At the B1WC level, Zn$_2$Hg$_2$SSe$_2$Te [Amm2, No. 38] (remark: doubtful: the run may have ended in a false, metastable or unconverged electronic or spin state) shows a photon energy at which the absorption coefficient reaches 10 μm⁻¹ of 2.027 eV, a reflectance at 589 nm of 30.34 %, an index of refraction n for 589 nm light of 3.348, an extinction coefficient κ (λ = 589 nm) of 0.565, an index of refraction n for 193 nm light of 1.985 and an extinction coefficient κ (λ = 193 nm) of 1.732.